## gaseous tBu-amd, name: the neutral radical of the N,N'-di-tert-butylacetamidinato ligand
r²SCAN-D4//ωB97X-D3(BJ) results
remark: this method's mean absolute error is over its lab check's limit
adiabatic electron affinity: 1.88 eV

## gaseous Si(nPr)Cl2, name: dichloro(propyl)silicon
B2GP-PLYP-D3(BJ)//ωB97X-D3(BJ) results
adiabatic electron affinity: 2.13 eV

## gaseous CuCp(thf), name: (cyclopentadienyl)(tetrahydrofuran)copper
PBE0-D3(BJ)//ωB97X-D3(BJ) results
remark: not checked against measurements; the ion is at best metastable; a dipole-bound anion wouldn't show in this basis
adiabatic electron affinity (the anion is in loosely held pieces): 0.08 eV

## gaseous Ir(PMe3), name: (trimethylphosphine)iridium
r²SCAN-D4//ωB97X-D3(BJ) results
remark: not checked against measurements; a ground state's spin is unsure; more diffuse functions might bind the anion more; the ion is at best metastable
adiabatic electron affinity: 0.19 eV
anion vertical detachment energy: 0.23 eV

## gaseous Ni(NH2)2, name: diamidonickel
ωB97M-V//ωB97X-D3(BJ) results
remark: not checked against measurements; a structure keeps a stray imaginary mode
adiabatic electron affinity: 1.23 eV
anion vertical detachment energy: 1.20 eV

## gaseous WO2H, name: hydridodioxotungsten
r²SCAN-D4//ωB97X-D3(BJ) results
remark: not checked against measurements; a ground state's spin is unsure
adiabatic electron affinity: 2.05 eV
anion vertical detachment energy: 2.51 eV

## gaseous CF3OO, name: trifluoromethylperoxyl radical
CCSD(T)//ωB97X-D3(BJ) results
adiabatic electron affinity: 2.48 eV

## gaseous Rh(OMe), name: methoxorhodium
B2GP-PLYP-D3(BJ)//ωB97X-D3(BJ) results
remark: not checked against measurements; a ground state's spin is unsure
adiabatic electron affinity: 0.97 eV

## gaseous ZnCl(CO), name: carbonylchlorozinc
ωB97M-V//ωB97X-D3(BJ) results
remark: not checked against measurements; a ligand is only loosely held, with no true bond
adiabatic electron affinity: 2.18 eV

## gaseous Si2Br6, name: hexabromodisilane
ωB97M-V//ωB97X-D3(BJ) results
remark: not checked against measurements
adiabatic electron affinity: 1.52 eV
anion vertical detachment energy: 2.81 eV

## gaseous VO2, name: vanadium dioxide
r²SCAN-D4//ωB97X-D3(BJ) results
remark: not checked against measurements
adiabatic electron affinity: 1.99 eV

## gaseous Mo(NtBu)H, name: (tert-butylimido)hydridomolybdenum
B2GP-PLYP-D3(BJ)//ωB97X-D3(BJ) results
remark: not checked against measurements; a ground state's spin is unsure; spin-contaminated
adiabatic electron affinity: 0.81 eV
anion vertical detachment energy: 0.86 eV